At the harmonic transition-state theory on RPBE//rev-vdW-DF2 level, the elementary step SiHCH2CHCH2* → CH2CHCH2* + SiH* on Ni-terminated δ-phase Ni2Si(100) (b < a < c setting) shows a log10(k_1/s⁻¹), forward step, T = 200 °C of 5.3, a log10(k_1/s⁻¹), forward step, T = 300 °C of 6.6, a log10(k_1/s⁻¹), forward step, T = 400 °C of 7.6 and a log10 of the reverse reaction rate per site in s⁻¹ at unit coverages and 300 °C of 5.7.
According to r2SCAN+rVV10//rev-vdW-DF2, CH3C(CH3)NH* → CH3C(CH3)N* + H* on Co/Si-terminated CoSi(100) (remark: the same calculation in rev-vdW-DF2 missed its lab check; the slab's lower magnetic state isn't used) has an E_TS − E_IS, with the adsorbed reactant as initial state of 1.19 eV and a transition-state energy relative to the gas-phase reactant of -0.77 eV.
According to B2GP-PLYP-D3(BJ)//ωB97X-D3(BJ), gaseous RuH2(CO) (name: carbonyldihydridoruthenium) (remark: not checked against measurements; a ground state's spin is unsure) has an adiabatic ionisation potential (AIP) for forming the rearranged cation of 8.32 eV.
At the r2SCAN+rVV10 level, the reaction Ni* + 2 Cl* + CH4(g) → NiCl(CH3)(g) + HCl(g) at the added Ni atom (originally bonded to 4 Cl) on NiCl2(10-14) with an extra NiCl2 formula unit (1.44 nm² surface cell) (remark: this method missed its lab check on which materials etch) shows an overall reaction energy, normalised to the number of atoms removed of 3.34 eV.
At the r2SCAN-D4//ωB97X-D3(BJ) level, neutral loss of CH2 on electron ionization of gaseous CH2FCH2 (products: CH2F⁺ + CH2 + 2 e⁻) (parent molecule: 2-fluoroethyl radical) (remark: not checked against measurements) shows an E_th (thermochemical, 0 K) of 13.32 eV.
According to RPBE, the Σ3 [1-10] (22-1)_1/(001)_2 asymmetric tilt boundary in a bcc Ta bicrystal (remark: the same calculation in r2SCAN missed its lab check) has an E_GB of 0.848 J/m^2.
According to r2SCAN-D4//PBE0-D3(BJ), the gas-phase reaction SbMe2(OEt) → SbMe2 + OEt (remark: not checked against measurements) has a bond dissociation enthalpy at 298 K of 270.9 kJ/mol.
According to r²SCAN, hexagonal HfI3 in P63/mcm, No. 193 (r2SCAN-relaxed structure) (remark: without dispersion, so weakly bound layers or chains may lie too far apart) has a v_F (Fermi-surface average) of 6.96 ×10⁵ m/s.
At the B2GP-PLYP-D3(BJ)//ωB97X-D3(BJ) level, the electron-impact fragmentation of ReO2(NH2) gas into the cation ReO(NH2)⁺ and the atomic anion O⁻ (remark: not checked against measurements) shows an E_th (thermochemical, 0 K) of 13.97 eV.
According to RPBE, diffusion of the Co vacancy along the coincidence interface of Si-terminated CoSi2(111) with Ru(0001) (coincidence lattice with 7:13 surface cells, θ = 5.2°, ε(Ru) = 2%, 2%) (remark: the same calculation in r2SCAN missed its lab check; an idealized interface) has a migration barrier along [-101] of 1.98 eV, a migration barrier along [1-21] of 1.98 eV, a migration barrier along the easiest direction, referenced to bulk of -0.33 eV and a migration barrier in the easiest direction minus the bulk's, plus the segregation energy of -0.81 eV.
At the ωB97M-V//ωB97X-D3(BJ) level, gaseous Ga(NMe2) (name: (dimethylamido)gallium) shows a nitrogen 2p content of the orbital vacated by vertical electron removal of 70 %, a hydrogen 1s content of the orbital vacated by vertical electron removal of 18 %, a gallium 4p content of the orbital vacated by vertical electron removal of 8 % and an RMS radius of the orbital vacated by vertical ionization of 1.5 angstrom.
At the DFT-LDA level, h-BN-like ZnO with 33.3% Mg substitution on the cation sublattice, layers constrained to be planar (film constrained in plane to the (0001) net of the wurtzite phase, equibiaxial strain +2%, alloy modeled by one Zn32Mg16O48 SQS) (remark: the same calculation in HSE06 missed its lab check) shows a computed energy band gap (counting any defect levels) of 1.92 eV.
At the rev-vdW-DF2 level, substitutional H on the S site in freestanding GaS monolayer (remark: a lower bound, as the guest's own compounds aren't counted; not checked against measurements) shows an E_f (q = 0, Ga-rich, μ_H from H2 gas) of 1.82 eV and an E_f (q = 0, S-rich, μ_H from H2 gas) of 3.10 eV.
According to r2SCAN+rVV10, Mo(CO)6 adsorbed on a full inhibitor layer of methanethiol (bound by MeSH → CH3S* + ½ H2; 7.8 per nm²), less one molecule per cell, on bare Mo(110) (1.54 nm² cell) (remark: not checked against measurements) has an adsorption energy for molecular (undissociated) adsorption, negative if favorable of -0.49 eV.
At the LAK on r2SCAN geometries level, an O atom (bonded to 1 In and 2 Ga at 1.85 to 2.11 Å) in amorphous In-Ga-O with In:Ga = 1:1 (pristine structure from quench run 4) (remark: such values missed their lab check; a learned potential made the glass) shows a nuclear quadrupole coupling constant C_Q of ¹⁷O of 5.35 MHz.
At the r2SCAN+rVV10 level, Gd impurity replacing Hf at the 180° DW on (100) in the polar o-phase (Pca2_1) of HfO2 (defect of charge -1 at (0.5, 0, 0.5) in paraelectric parent coordinates, one per 51 Å² of wall, tetragonal pattern unreversed, polar layers unshifted) shows a shortest bond distance around Gd at the energetically preferred domain-wall site of 2.17 angstrom, a QTAIM (Bader) net charge of Gd at its lowest-energy position at the domain wall of 2.20 e, a minimum Gd bond length in the lower-energy domain of 2.16 angstrom and a net Bader charge of Gd in the lower-energy domain of 2.20 e.
At the GGA-PBEsol level, a 6-atom Bi cluster on bare tetragonal W2N(001), of the β-Mo2N type (unreacted with the surface) (remark: the same calculation in r2SCAN+rVV10 missed its lab check; a larger cell may hold a lower, longer shape; the surface is metastable, as it has a lower form) shows an energy of the heaped or upright form less the flat-lying form of 2.44 eV.
According to r²SCAN, nitrogen in an interstitial position in cubic NiAl in Pm-3m, No. 221 (ground-state configuration, N adjacent to 2 Ni and 4 Al, for NH3 reacting to give dissolved N and free H2) (remark: not checked against measurements) has an E_sol (no ZPE) of 2.50 eV and a solution energy E_sol including zero-point energy of 2.08 eV.
According to PBE0-D3(BJ)//ωB97X-D3(BJ), the appearance of Cl⁺ from gaseous RhOCl under electron impact (co-products: RhO + 2 e⁻) (remark: not checked against measurements) has an E_th (thermochemical, 0 K) of 16.24 eV.
According to r2SCAN molecular dynamics, the As recoil in cubic GaAs in F-43m, No. 216 (primary knock-on atom with 4 bonds to Ga, given 17.2 eV of kinetic energy along [0.32 -0.48 1], 26° from head-on with a bonded neighbor, aimed 1.1 Å wide of the Ga atom 2.2 Å ahead, one 144-atom simulation at 0 K) has a displacement of the primary knock-on atom from its lattice site at 6.42 fs of 0.42 angstrom, a displacement of the primary knock-on atom from its lattice site at 8.17 fs of 0.53 angstrom, a displacement of the primary knock-on atom from its lattice site at 11.87 fs of 0.75 angstrom, a displacement of the primary knock-on atom from its lattice site at 18.4 fs of 1.07 angstrom, a displacement of the primary knock-on atom from its lattice site at 26.78 fs of 1.35 angstrom and a displacement of the primary knock-on atom from its lattice site at 39.86 fs of 1.71 angstrom.
At the PBE0-D3(BJ)//ωB97X-D3(BJ) level, gaseous SiH3(dmp) (name: (3-dimethylaminopropyl)silane) (remark: not checked against measurements) shows a vertical ionization energy of 8.17 eV and an adiabatic ionisation potential (AIP) for forming the rearranged cation of 7.46 eV.
At the harmonic transition-state theory on r2SCAN+rVV10//rev-vdW-DF2 level, dissociation of H from adsorbed BH2OC(CH3)(CHC(CH3)(O)), leaving BHOC(CH3)(CHC(CH3)(O))* with H* also adsorbed, at Ir(111) (remark: the same calculation in rev-vdW-DF2 missed its lab check on barriers; the barrier may be far too high, as the path may not begin at the reactant's lowest pose; an earlier saddle may be higher) shows a log10(k_1/s⁻¹), forward step, T = 200 °C of 8.1, a log10(k_1/s⁻¹), forward step, T = 300 °C of 9.0, a log10(k_1/s⁻¹), forward step, T = 400 °C of 9.6, a log10 of the reverse reaction rate per site in s⁻¹ at unit coverages and 300 °C of 9.0 and a log₁₀ of the surface reaction probability per collision from the gas phase at 300 °C of 0.0.
According to GGA-PBEsol, manganese at the silicon position in cubic CoSi2 in Fm-3m, No. 225 (remark: not checked against measurements; it's magnetic in only some functionals) has a formation energy relative to the most stable Mn site in the extreme Co-rich limit, where a native defect has zero formation energy of 1.41 eV, a formation energy relative to the most stable Mn site in the extreme Si-rich limit, where a native defect has zero formation energy of 1.83 eV and a relative formation energy of Mn (most stable site = 0) at chemical potentials midway between the two limits of 1.62 eV.
According to r²SCAN, yttrium at the titanium position next to hydrogen in an interstitial position in anatase TiO2 (in the q = 0 charge state) (remark: such values missed their lab check, which had only other elements) has an initial-state chemical shift of the Ti 2p binding energy with respect to the defect-free host, averaged over 2 atoms located 2.5 Å from the center of the defect of -0.24 eV.